First-principles data

Cu3Ge4Ni9P2 (space group P-62m) by r2SCAN => shear elastic modulus 55 GPa, elastic modulus 150 GPa
BiS2SbSe (space group Pnma) by HSE06 => theoretical direct band gap 1.57 eV, theoretical Eg (with SOC) 1.09 eV